According to DFT-r2SCAN, SnGe2SSe2 (P3m1) (remark: doubtful: it includes the strain energy of another functional's geometry) has a formation enthalpy of -0.2 eV per atom.

According to rVV10, C24H18N6 (P-1) (at 1 GPa) (remark: without LO-TO splitting) has a highest optical phonon frequency at Γ of 3188 cm^-1.

At the DFT-PBEsol level, orthorhombic intermetallic CaAu5Pb2 (Immm, #71) (remark: without LO-TO splitting) shows a highest optical phonon frequency at Γ of 177 cm^-1.

According to EAM (force field), tetragonal intermetallic CoAg2Cu2 (I4/mmm, #139) has a lowest q = 0 optical phonon frequency ν_opt (minus sign if imaginary) of 81.72 cm^-1.

At the SCAN level, hexagonal AgAuAl2O4 (silver gold aluminum oxide) (P-6m2, #187) shows an average volume per atom of 11 Å^3/atom.

According to GFN1-xTB (tight binding), hexagonal Zr2S (zirconium sulfide) (P6_3/mmc, #194) (under 5 GPa pressure) has an average volume per atom of 22 Å^3/atom.

At the PET-OMAD-S (machine-learned potential) level, Rb4O8ICl3 (Imm2) (+1% uniaxial strain along [010]) shows a strain energy of 0.139 meV/atom and a uniaxial tensile stress (negative in compression) of 0.212 GPa.

According to DFT-r2SCAN, tetragonal BeGa2Te4 (beryllium gallium telluride) (I-4, #82) (+1% isotropic strain within the (001) plane) has an effective mass of electrons of 0.48 m₀.